a-InGaZnO₄ at a low density of 5.24 g/cm³, In atom (with a share of the trapped electrons; neighbours O at 2.14, 2.22 and 2.27 Å; nearest metal Zn at 2.80 Å; 3.99 Å from the defect) at interstitial H (charge -1; as a hydroxyl; nearest metals Ga at 2.3 Å, Zn at 2.6 Å, Ga at 2.7 Å, Ga at 3.0 Å and In at 3.6 Å) by r²SCAN (remark: a learned potential made the glass; metals trap two of the electrons, and in HSE06 such forms are almost never as stable as charge +1) => change in s-orbital occupation in the atomic sphere relative to the same atom in the defect-free structure 0.15
amorphous In-Ga-Zn oxide (In:Ga:Zn = 2:1:1), In atom (with a share of the trapped electrons; neighbours O at 2.10, 2.27 and 2.53 Å; nearest metal Zn at 2.60 Å; 3.08 Å from the defect) at interstitial H (charge -1; as a hydroxyl; nearest metals In at 2.6 Å, In at 2.6 Å, Ga at 2.6 Å, In at 3.0 Å and In at 3.1 Å) by r²SCAN (remark: a learned potential made the glass; it may ionize in a larger cell; metals trap two of the electrons, and in HSE06 such forms are almost never as stable as charge +1; includes a lasting rearrangement of the glass) => change in s-orbital occupation in the atomic sphere relative to the same atom in the defect-free structure 0.29
amorphous In-Ga-O with In:Ga = 1:5, In atom (with a share of the trapped electrons; neighbours O at 2.15, 2.21, 2.21 and 2.56 Å; nearest metal Ga at 2.59 Å; 3.85 Å from the defect) at an O vacancy holding one H (charge -1; as H on metal; the missing O was bonded to 3 Ga; nearest metals Ga at 1.8 Å, Ga at 1.9 Å, Ga at 2.2 Å, Ga at 3.3 Å and Ga at 3.9 Å) by r²SCAN (remark: a learned potential made the glass; metals trap two of the electrons, and in HSE06 such forms are almost never as stable as charge +1) => change in s-orbital occupation in the atomic sphere relative to the same atom in the defect-free structure 0.25
amorphous Ga-Zn-O with Ga:Zn = 5:1, Ga atom (with a share of the trapped electrons; neighbours O at 1.86, 1.90 and 1.97 Å; nearest metal Zn at 2.46 Å; 3.35 Å from the defect) at interstitial H (charge -1; as a hydroxyl; nearest metals Ga at 2.3 Å, Zn at 2.8 Å, Ga at 3.0 Å, Ga at 3.1 Å and Ga at 3.1 Å) by r²SCAN (remark: a learned potential made the glass; metals trap two of the electrons, and in HSE06 such forms are almost never as stable as charge +1) => change in s-orbital occupation in the atomic sphere relative to the same atom in the defect-free structure 0.18
amorphous Ga2O3, Ga atom (with a share of the trapped electrons; neighbours O at 1.86, 1.93 and 2.11 Å; H at 2.04 Å; nearest metal Ga at 2.44 Å; 1.5 Å from the defect) at an O vacancy holding one H (charge -1; as H on metal; the missing O was bonded to 3 Ga; nearest metals Ga at 1.5 Å, Ga at 1.7 Å, Ga at 2.2 Å, Ga at 2.9 Å and Ga at 3.4 Å) by r²SCAN (remark: a learned potential made the glass; metals trap two of the electrons, and in HSE06 such forms are almost never as stable as charge +1; includes a lasting rearrangement of the glass) => change in s-orbital occupation in the atomic sphere relative to the same atom in the defect-free structure 0.17
non-crystalline In–Ga–Zn oxide with [In]:[Ga]:[Zn] = 4:1:1, In atom (with a share of the trapped electrons; neighbours O at 2.10, 2.15, 2.18 and 2.33 Å; nearest metal In at 3.04 Å; 5.82 Å from the defect) at interstitial H (charge -1; as a hydroxyl; nearest metals Ga at 2.4 Å, In at 2.6 Å, In at 2.7 Å, In at 2.8 Å and In at 3.2 Å) by r²SCAN (remark: a learned potential made the glass; metals trap two of the electrons, and in HSE06 such forms are almost never as stable as charge +1; includes a lasting rearrangement of the glass) => change in s-orbital occupation in the atomic sphere relative to the same atom in the defect-free structure 0.07
non-crystalline In–Ga–Zn oxide with [In]:[Ga]:[Zn] = 4:2:3, In atom (with a share of the trapped electrons; neighbours O at 2.11, 2.12, 2.17 and 2.20 Å; nearest metal Zn at 2.60 Å; 2.17 Å from the defect) at an O vacancy holding one H (charge -1; as H on metal; the missing O was bonded to 1 In, 1 Ga and 2 Zn; nearest metals Zn at 1.6 Å, In at 2.0 Å, In at 2.2 Å, Zn at 2.3 Å and Ga at 3.0 Å) by r²SCAN (remark: a learned potential made the glass; it may ionize in a larger cell; metals trap two of the electrons, and in HSE06 such forms are almost never as stable as charge +1) => change in s-orbital occupation in the atomic sphere relative to the same atom in the defect-free structure 0.07
non-crystalline In–Ga–Zn oxide with [In]:[Ga]:[Zn] = 1:3:6, In atom (with a share of the trapped electrons; neighbours O at 2.05, 2.15, 2.21 and 2.24 Å; nearest metal Ga at 2.60 Å; 4.67 Å from the defect) at an O vacancy holding one H (charge -1; as H on metal; the missing O was bonded to 2 In, 1 Ga and 1 Zn; nearest metals In at 2.0 Å, Zn at 2.0 Å, Ga at 2.5 Å, In at 2.6 Å and Zn at 3.1 Å) by r²SCAN (remark: a learned potential made the glass; the structure isn't a minimum in HSE06; metals trap two of the electrons, and in HSE06 such forms are almost never as stable as charge +1; includes a lasting rearrangement of the glass) => change in s-orbital occupation in the atomic sphere relative to the same atom in the defect-free structure 0.09
non-crystalline In–Ga–Zn oxide with [In]:[Ga]:[Zn] = 1:1:2, Zn atom (with a share of the trapped electrons; neighbours O at 1.91, 1.98 and 2.08 Å; nearest metal Zn at 2.61 Å; 4.59 Å from the defect) at interstitial H (charge -1; as a hydroxyl; nearest metals In at 2.5 Å, In at 2.6 Å, Zn at 2.6 Å, Zn at 2.8 Å and In at 2.9 Å) by r²SCAN (remark: a learned potential made the glass; metals trap two of the electrons, and in HSE06 such forms are almost never as stable as charge +1) => change in s-orbital occupation in the atomic sphere relative to the same atom in the defect-free structure 0.04
In₂O₃ in the amorphous phase, In atom (with a share of the trapped electrons; neighbours O at 2.13, 2.19, 2.28 and 2.61 Å; nearest metal In at 3.04 Å; 1.51 Å from the defect) at an O vacancy (charge 0; the missing O was bonded to 3 In; nearest metals In at 1.5 Å, In at 1.8 Å, In at 3.0 Å, In at 3.6 Å and In at 3.7 Å) by r²SCAN (remark: a learned potential made the glass) => change in s-orbital occupation in the atomic sphere relative to the same atom in the defect-free structure 0.14
amorphous In-Zn-O with In:Zn = 1:3, Zn atom (with a share of the trapped electrons; neighbours O at 1.97, 1.99 and 2.14 Å; nearest metal Zn at 2.54 Å; 1.82 Å from the defect) at an O vacancy (charge 0; the missing O was bonded to 1 In and 3 Zn; nearest metals Zn at 1.4 Å, Zn at 1.8 Å, In at 2.0 Å, Zn at 2.5 Å and Zn at 3.1 Å) by r²SCAN (remark: a learned potential made the glass; the structure isn't a minimum in HSE06) => change in s-orbital occupation in the atomic sphere relative to the same atom in the defect-free structure 0.09
non-crystalline In–Ga–Zn oxide with [In]:[Ga]:[Zn] = 3:1:1, In atom (with a share of the trapped electrons; neighbours O at 2.04, 2.06, 2.17 and 2.36 Å; nearest metal Ga at 2.66 Å; 1.77 Å from the defect) at an O vacancy (charge 0; the missing O was bonded to 3 In and 1 Ga; nearest metals Ga at 1.6 Å, In at 1.8 Å, In at 2.4 Å, In at 2.7 Å and In at 3.4 Å) by r²SCAN (remark: a learned potential made the glass) => change in s-orbital occupation in the atomic sphere relative to the same atom in the defect-free structure 0.06